{"formula": "Mn2Co4In3Ga3", "sg": "I4/mmm", "xc": "HSE06", "DOS within ~0.4 eV of EF [states/eV per atom]": 0.373, "spin polarisation near the Fermi level [%]": -29.28, "largest local magnetic moment (spin contribution) [μ_B]": 4.410}
{"formula": "Hf3Rh6Zn2Ga", "sg": "Immm", "case": "at a pressure of 15 GPa", "xc": "GGA-PBEsol", "DOS within ~0.4 eV of EF [states/eV per atom]": 0.411}
{"formula": "ZrNbRuN3", "sg": "P6322", "xc": "r²SCAN", "DOS within ~0.4 eV of EF [states/eV per atom]": 0.527}
{"formula": "Fe3N2", "sg": "I4/mmm", "case": "+1.5% uniaxial strain along [100]", "xc": "BEEF-vdW", "remark": "not the ground state", "DOS within ~0.4 eV of EF [states/eV per atom]": 1.096, "largest local magnetic moment (spin contribution) [μ_B]": 2.548, "strain-induced change in total energy [meV/atom]": 1.098, "σ (uniaxial, tension positive) [GPa]": 2.933}
{"formula": "NbVNi2", "sg": "Imma", "xc": "r²SCAN", "DOS within ~0.4 eV of EF [states/eV per atom]": 0.790, "highest Gamma-point phonon wavenumber of the calculated cell [cm^-1]": 280.2, "mixing energy relative to NbNi and VNi in the P4/nmm structure [meV/atom]": 38.35}
{"formula": "HfTaRh2", "sg": "P-1", "xc": "MS0", "DOS within ~0.4 eV of EF [states/eV per atom]": 0.598}
{"formula": "Ta4Se3S5", "sg": "P3m1", "case": "in the Pd4Se3S5 lattice", "xc": "LDA", "DOS within ~0.4 eV of EF [states/eV per atom]": 0.661}
{"formula": "PdPtAuCu2", "sg": "Cm", "xc": "rev-vdW-DF2", "DOS within ~0.4 eV of EF [states/eV per atom]": 0.622, "mixing energy relative to Pd2AuCu2 and Pt2AuCu2 in the C2/m structure [meV/atom]": -0.272}